Crystal, Case, Method, DOS within ~0.2 eV of EF [states/eV per atom]
GaNiSc2, "(110) slab, slab thickness of about 9 Å, surface indexed in the ordered cell", v2-sregTM, 0.802